crystal, case, theory, remark, change in the electron barrier on polarization switching (pointing away from the electrode minus toward it) [eV]
shorted MIM capacitor with a wurtzite ZnO(0001) dielectric and Ta(110) electrodes, "d = 8 cation planes, bcc Ta strained onto the film lattice, single-domain state", PBEsol on r²SCAN+rVV10 geometries, "the same calculation in r2SCAN+rVV10 missed its lab check; an electrode reconstructed; an interface reacted; a band edge is near the Fermi level in r2SCAN+rVV10, so carriers may spill into the film; includes any change in the interface's bonding", -0.53
Hf(0001)/w-Ga₀.₆₇Sc₀.₃₃N(0001)/Hf(0001) junction in short circuit, "monodomain film with 8 cation planes, chemically ordered with the minority cation in zigzag chains, lattice mismatch taken up by straining the hcp Hf", PBEsol with a finer k-mesh on r²SCAN+rVV10 geometries, "the same calculation in r2SCAN+rVV10 missed its lab check; an interface reacted; rough, as the potential in the film isn't linear; includes any change in the interface's bonding", -0.37